r2SCAN ΔSCF on r2SCAN+rVV10 geometries run on hydroxylated (0001) surface of wurtzite ZnO with 5.6 bridging OH groups per nm², surface O atom (bonded to Zn, and to Sn of the adsorbate; 0.6 Å above the adsorbate-free surface's top heavy atom) beside the adsorbed product of the step O-H* + SnI4 → O-SnI3* + HI, coverage 0.92 per nm² (remark: its lab check passed, but had no case like this; the slab has an unscreened polarization field; the product may have lower forms) finished: relaxation contribution to the O 1s chemical shift with respect to the substrate peak = -0.24 eV
PBEsol ΔSCF on HSE06 geometries run on Si3N4 with an overlayer of SiO2, O atom (bonded to 3 Si at 1.78 to 1.92 Å; 4.4 Å from the defect's centre; 1.7 Å into the amorphous SiO2 from the interface) at an O vacancy (charge +2; 5.2 Å into the amorphous SiO2 from the interface) in a stack (remark: atoms' shifts narrowly missed their lab check; one small model of the interface) finished: ΔBE(O 1s), final-state component, w.r.t. avg. BE inside defect-free a-SiO2 = -0.93 eV
PBEsol ΔSCF on HSE06 geometries run on HfO2-on-SiO2 dielectric stack on the (001) surface of silicon, O atom (bonded to 3 Hf at 1.97 to 2.08 Å; 3.0 Å from the defect's centre; 0.6 Å into the amorphous HfO2 from the SiO2/HfO2 interface nearest the channel's upper face) at an O vacancy (charge +2; 1.6 Å into the amorphous HfO2 from the SiO2/HfO2 interface nearest the channel's upper face) in a stack (remark: atoms' shifts narrowly missed their lab check; one small model of the interface; includes a wider rearrangement of the stack; atoms move off their sites; the defect has rebonded away from its first site; a final state kept from drawing electrons into an empty level; includes this model's interface dipole) finished: final-state (screening) part of the O 1s shift relative to the mean line inside the amorphous SiO2 on the channel's upper face without the defect = -1.01 eV